| Crystal | Symmetry | Functional | Result |
|---|---|---|---|
| Sc5W2C7 | #65 | DFT (r2SCAN) | unscreened plasma energy of free electrons 2.59 eV; least unscreened plasma energy over polarisations 1.35 eV; lowest plasmon 14.37 eV; sunlight absorbed by an opaque piece 55 %; daylight through a 10 nm film 30 %; width of hyperbolic range 0.13 eV |
| As2P | P1 | DFT (r2SCAN) | energy of formation 0.06 eV per atom |
| AgPdO2 | #12 | DFT (r2SCAN) | mean Bader basin volume (Ag) 19.4 Å³; mean Bader basin volume (Pd) 13.0 Å³; mean Bader basin volume (O) 11.0 Å³ |
| TiNb6Mo5 | Cmmm | DFT (r2SCAN) | colour CIELAB (L*) 80; colour CIELAB (a*) 0.00; colour CIELAB (b*) -1; colour CIELAB (C*) 1 |
| Li2TcI6 | #148 | r²SCAN+rVV10 | hole mass (in the ab plane) 2.7 m_e; hole mass (along c) 0.64 m_e |
| LaMg4Ga2 | Cmmm | DFT (r2SCAN) | wavelength (dip in reflectance) 520 nm; reflectance (dip in reflectance) 61 % |
| TlAgZrCl6 | #163 | r²SCAN+rVV10 shifted to the HSE06 gap | onset of direct absorption at 1 per μm 3.58 eV; calculated onset above band gap 0.17 eV; onset of direct absorption at 10 per μm 3.70 eV; direct absorption at 589 nm 0.00 per μm; efficiency of an ideal solar cell 0.5 μm thick by direct absorption 0.9 % |
| La3CeCu2O8 | P4mm | r²SCAN+U | electrons per atom (filled shells, Ce 4f) 0.9; band centre from the Fermi level (filled shells, Ce 4f) -1.95 eV; electrons per atom (filled shells, Cu 3d) 9.4; band centre from the Fermi level (filled shells, Cu 3d) -2.72 eV; electrons per atom (filled shells, O 2p) 4.8; band centre from the Fermi level (filled shells, O 2p) -3.50 eV |
| CsRbCu2S2 | #11 | r²SCAN+rVV10 shifted to the HSE06 gap | refractive index at long wavelengths 2.01; electronic permittivity 4.06; refractive index at 589 nm 2.17; birefringence at long wavelengths 0.401; birefringence at 589 nm 0.653; onset of direct absorption at 1 per μm 2.65 eV |
| Sc9Mg3O2 | #164 | DFT (r2SCAN) | hydrostatic bulk modulus 72.4 GPa |
| Ag5Zn | P4/mmm | DFT (r2SCAN) | permittivity at 633 nm (ε1) -20; permittivity at 633 nm (ε2) 3.0 |
| Cs2Li2GeO4 | #2 | DFT (r2SCAN) | elastic constant (C45) -2.4 GPa; elastic constant (C46) -0.3 GPa; elastic constant (C56) -5.2 GPa |
| Na2Pd3O7 | #2 | r²SCAN shifted to the HSE06 gap | refractive index at long wavelengths 2.41; electronic permittivity 5.83; refractive index at 589 nm 2.59; birefringence at long wavelengths 0.406; birefringence at 589 nm 0.493; Abbe number 9.4 |
| MnGaF5 | #15 | r²SCAN+U | electron density of states mass 0.51 m_e; effective density of conduction states at 300 K 9.2e+18 per cm³; distance to the next conduction band of its spin 2.06 eV; hole mass 9.4 m_e; hole density of states mass 9.9 m_e; effective density of valence states at 300 K 7.8e+20 per cm³ |
| NiRu2 | Cmcm | DFT (r2SCAN) | permittivity at 633 nm (ε1) -17; permittivity at 633 nm (ε2) 54 |
| Ag15In4Ga | #123 | DFT (r2SCAN) | permittivity at 633 nm (ε1) -21; permittivity at 633 nm (ε2) 7.6 |